Simulation summary

BaPbF6 in R-3, +6.75% shear strain between [1-100] and [0001] by r²SCAN -> average nearest-neighbor distance 2.166 angstrom, minimum distance from Ba to its nearest neighbors 2.786 angstrom, longest Ba bond length in the first coordination shell 2.969 angstrom